Fe6SnSi [No. 123], point defect Al_Fe (8-fold site), 1 in 24
functional: r²SCAN
density of states within about 0.4 eV of the Fermi level: 0.716 states/eV per atom
spin polarisation near the Fermi level: -45.57 %
net spin moment of the cell: 51.33 μB
largest spin moment on one atom: 2.732 μB